Formula & Symmetry & Case & Functional & Result & experiment \\
\hline
Al₄SiC₂ & Fd-3m, #227 & - & r²SCAN & atomic volume 13.9 Å³ per atom & - \\
ScTiB4 & P6/mmm & - & r²SCAN & elastic shear modulus 239 GPa; elastic modulus 530 GPa & - \\
Cd₂PCl & I-42d, #122 & - & r²SCAN & elastic shear modulus 9 GPa; elastic modulus 26 GPa & - \\
Fe₂Co₃NiGaSi & R3m, #160 & - & r²SCAN & mass per unit volume 8.13 g/cc; formation energy ΔEcp relative to the most competing phases 43 meV atom⁻¹; cohesive energy 4.78 eV per atom; electronic DOS g(EF) 0.66 per eV per atom & - \\
Ge4Mo3N9 & R3m & - & r²SCAN & spectral width of the hyperbolic region 0.16 eV; chroma 3; L* 61; a* (CIE 1976 L*a*b*) -3; b* color value (+ yellow, − blue) -1; minimum plasma energy over polarizations 0.00 eV & - \\
Ga₂Se₅ & C2, #5 & - & HSE & formation enthalpy -0.48 eV per atom & - \\
PtTe₃ & Ia-3d, #230 & - & r2SCAN+rVV10 & net spin moment 0.00 μ_B/atom & - \\
Ba₃SrSi₄ & Pmm2, #25 & - & r²SCAN & bulk elastic modulus 37 GPa & - \\
Cs₂NaP₃O₉ & P2₁3, #198 & (110)-oriented surface & r²SCAN & ionization energy 6.33 eV & - \\
magnesium orthosilicate & Fd-3m, #227 & temperature: 300 & r²SCAN & lattice thermal conductivity along the c axis at room temperature (BTE, r2SCAN) 33.18 W/(m·K); ratio of lattice thermal conductivity to coefficient of linear thermal expansion at room temperature (r2SCAN) 5.02 MW/m & Mg2SiO4 (forsterite, Pnma): thermal conductivity 5.12 W/(m K) (average over directions) \\
NaCuIn₂Te₄ & I-4, #82 & temperature: 600, bands: hse06, carriers: holes, doping: 19 & perturbation theory (r2SCAN) & ε∞ (AMSET input) 8.8 & - \\
CaZr₂N₃ & C2/m, #12 & - & r2SCAN, from the optical spectrum & free-carrier plasma frequency ωp 4.81 eV & - \\
rhombohedral lanthanum aluminate & - & temperature: 300, grain: 20 & Boltzmann equation in PET-MAD, on a structure that the potential relaxed and DFT didn't & average lattice thermal conductivity at room temperature for a grain size of 20 nm (BTE, machine-learning potential) 7.54 W/(m·K) & - \\
Cd₂Si₃Se₄S₄ & P-4, #81 & - & HISS & calculated bandgap energy Eg from HISS 3.87 eV; offset of the lowest direct gap above the band gap calculated with HISS 0.00 eV & - \\
AlSiAs & Pmn2₁, #31 & temperature: 300 & Boltzmann equation in r2SCAN & r2SCAN direction-averaged lattice thermal conductivity κL at room temperature 41.4 W/(m·K); lattice contribution to the thermal conductivity along the least conducting axis at room temperature, calculated by solving the BTE with the r²SCAN functional 28.42 W/(m·K); anisotropy factor κ_lat(max)/κ_lat(min) at room temperature from the BTE with the r2SCAN meta-GGA 2.02; average phonon linewidth-to-frequency ratio at room temperature from the Boltzmann transport equation with r2SCAN 0.29 %; proportion of κL due to wave-like phonon tunnelling at room temperature (Boltzmann equation, r2SCAN) 0.53 % & - \\
Y₅Sb₄Se & I4/m, #87 & - & r²SCAN & net spin moment 0.00 μ_B/atom & - \\
MgZnCl₄ & P2/m, #10 & - & r²SCAN & elastic shear modulus 10 GPa; elastic modulus 24 GPa & - \\
LuGaO₃ & P6₃/mmc, #194 & (21-30)-oriented surface & r²SCAN & specific surface energy 1.27 J m⁻² & - \\
Ba₂CaSc₂S₆ & C2/c, #15 & temperature: 300, mass of: Ca, mass: 173.0 & Boltzmann equation in PET-MAD, on a structure that the potential relaxed and DFT didn't, with Ca's mass set to 173 & relative coherence contribution to the lattice thermal conductivity at room temperature (BTE, machine-learned potential, mass of one element modified) 41.11 %; MLP-BTE ratio of four-phonon to total scattering for heat-conducting modes at room temperature, with the mass of one atomic species altered 9.4 %; phonon MFP at 50% κL accumulation at room temperature from the MLIP-based BTE with the atomic mass of one element modified 2.2 nm; κ_lat(300 K) along the a axis from the BTE with MLIP force constants and mass substitution on one element 1.17 W/(m·K); κph,b (300 K, BTE with an ML potential, modified mass for one atomic species) 0.54 W/(m·K); κ_lat,c (300 K, BTE, ML potential, mass substitution on one element) 0.96 W/(m·K) & - \\
Ag₃CuI₄ & P-43m, #215 & element: Ag & r2SCAN+rVV10, harmonic & lowest Γ-point optical phonon frequency (r2SCAN, negative if imaginary) 19 cm^-1; r2SCAN maximum zone-center phonon frequency without the nonanalytic correction 136 cm^-1; minimum r2SCAN phonon frequency at cell-doubling zone-boundary points (negative if imaginary) 17 cm^-1; frequency of the leading phonon instability in r²SCAN (negative, 0 if no mode is unstable) 0 cm^-1; highest lattice vibrational frequency from the r2SCAN meta-GGA 141 cm^-1; mean vibrational frequency from the r²SCAN functional 83 cm^-1 & - \\
NaCaCu₂H₆ & P4/mmm, #123 & - & r²SCAN & formation enthalpy -0.26 eV per atom & - \\
TiRu₇O₁₆ & Immm, #71 & - & r²SCAN & mass per unit volume 6.65 g/cc; formation energy ΔEcp relative to the most competing phases 22 meV atom⁻¹; cohesive energy 5.36 eV per atom; electronic DOS g(EF) 0.31 per eV per atom & - \\
HfSb & P2₁3, #198 & - & r²SCAN & bulk elastic modulus 117 GPa & - \\
Mg₅ZnSn₆Sb₁₂ & I-4, #82 & - & r²SCAN & formation enthalpy -0.20 eV per atom & - \\
BaPd & Fm-3m & - & r²SCAN & mass per unit volume 6.02 g/cc; cohesive energy 3.53 eV per atom; electronic DOS g(EF) 0.024 per eV per atom & - \\
β-lead tellurite & - & - & G0W0 from r2SCAN (with r2SCAN's spin-orbit coupling added) & calculated minimum direct band gap (G0W0+SOC) 4.40 eV; calculated ΔEg (direct minus fundamental, SOC-corrected G0W0) 0.21 eV & - \\
FeIrSb₅Te & C2/m, #12 & temperature: 300, grain: 50 & HSE & four-phonon scattering fraction for heat-carrying phonons at room temperature (BTE, HSE06) 2.5 %; HSE06 BTE mean free path Λ50 at 50% thermal conductivity accumulation at room temperature 210.9 nm; HSE06 lattice thermal conductivity for 50 nm grains normalized to the bulk value at room temperature 27 % & - \\
ZnSbAsO4 & Pbam & - & r2SCAN+rVV10 & bulk elastic modulus 62 GPa & - \\
Zr₅RuSb₃ & P6₃/mcm, #193 & - & r²SCAN & elastic shear modulus 40 GPa; elastic modulus 109 GPa & - \\
Be₅Si₃ & Cmcm, #63 & wavelength: 633, thickness: 10 & r²SCAN & minimum plasma energy over polarizations 2.68 eV; intermediate-to-maximum principal plasma frequency ratio 0.85; reflectivity R(λ = 633 nm) 43 %; plasmonic figure of merit −ε′/ε″ at 633 nm 0.00; L* 72; a* (CIE 1976 L*a*b*) 1 & - \\
PbSn2O6 & P42/mnm & - & DD-RSH-CAM with spin-orbit coupling & calculated smallest vertical gap relative to the band gap Eg, both from DD-RSH-CAM 0.01 eV & - \\
BaLa₂Te₄ & Fd-3m, #227 & (110)-oriented surface & r²SCAN & specific surface energy 0.45 J m⁻² & - \\